First-principles data

Formula	Method	Energy change from the start [eV]
Si: the Si(001) surface with 2 Ge, 1 Sb and 1 Si added, structure 5fcd54	PBEsol	-0.21
SiO2: α-quartz with 2 F and 2 H added, and 1 O removed, in charge state +2, structure 6d2d38	r2SCAN meta-GGA	-1.27
AlN: AlN with 1 B, 1 Sc and 1 H added, and 2 Al removed, in charge state −1, structure fa8b6c	PBEsol	-2.13
HfO2: monoclinic HfO2 with 1 N and 1 Si added, and 1 O removed, in charge state +2, structure 1538c5	PBEsol	0.14
SiC: 4H-SiC with 1 Al and 2 C added, and 2 Si removed, in charge state −1, structure c8959f	PBEsol	-0.43
Al2O3: α-Al2O3 with 1 C and 1 N added, and 1 Al and 2 O removed, structure df3e23	PBEsol	0.00
MoS2: monolayer MoS2 with 3 O added, structure 8b0dd1	PBEsol	-1.82
GaN: GaN with 1 F, 1 O and 2 H added, and 1 Ga and 1 N removed, in charge state −1, structure 60b5c7	r2SCAN meta-GGA	-0.64
InP: InP with 2 C and 2 O added, and 1 In and 1 P removed, in charge state −2, structure 640860	PBEsol	-0.23